Calculated properties

Compound, Space group, System, Theory, Surface energy per unit area [J m-2]
Sc₄MgRu₆As₆, Im-3m, (1 1 1) slab, DFT (r2SCAN), 1.33
BaCu2Ga, R-3m, (10-17) surface, DFT-PBEsol, 0.87